Computed values

Crystal & Symmetry & Theory & Highest vibration at Γ, with the longitudinal shift [cm⁻¹] \\
\hline
fergusonite gadolinium niobate & - & r2SCAN, with HSE06's ε∞ & 849 \\
LTO NiLa₂O₄ & - & r2SCAN+U, with HSE06's ε∞ & 691 \\
CoNd₂BaO₅ & Immm, orthorhombic & r2SCAN, with HSE06's ε∞ & 747 \\